Calculated properties

Formula & Space group & Case & Theory & Result \\
\hline
La₂RhAl₄Ge₂(100) slab & I4/mmm, no. 139 & 4.3 Å thick & HSE06 & workfunction 3.6 eV \\
SrLaIr2Ga2 & P-3m1 & Pt substituting for Ir, 1 in 8 & HSE06 & substitution energy -1.0 eV \\